Crystal & Symmetry & Case & Method & Magnetic moment [μB per atom] & observed \\
\hline
Co-Cu-Al compound Co$_{2}$Cu$_{3}$Al$_{2}$ & R3m & - & PBEsol & 0.37 & - \\
calcite-type CoCO$_{3}$ & - & +3% uniaxial strain along [0001] & r2SCAN & 0.00 & - \\
EuOs4Sb12 & Im-3 & - & PBE+U & 0.39 & saturation moment per atom 0.353 μB (filled skutterudite, single crystal, printed per Eu) \\
Mg$_{2}$Co$_{3}$Cu$_{3}$C$_{2}$ (magnesium cobalt copper carbide) & P$\bar{4}$m2 & on the lattice of Mg2Co3Pt3C2 & r2SCAN & 0.48 & - \\